## Al(CH3)3F_ads + MoO2F_ads → Al(CH3)2F_ads + MoO2(CH3)F_ads over Mo(110)
harmonic transition-state theory on optB88-vdW//rev-vdW-DF2 results
remark: the same calculation in rev-vdW-DF2 missed its lab check on barriers; a pose with a barely broken bond is lower; close to its periodic image, so may depend on the cell's size; only an estimate, as no saddle converged
log10 of the site-normalized backward rate constant in s⁻¹ at unit coverages, 300 °C: 6.2